Calculated properties

* HgCd2Br6 (mercury cadmium bromide) (C222, no. 21): r²SCAN+rVV10 theoretical density 5.10 g/cm^3, decomposition energy (negative if stable) 78 meV/atom, atomization energy per atom 2.17 eV atom⁻¹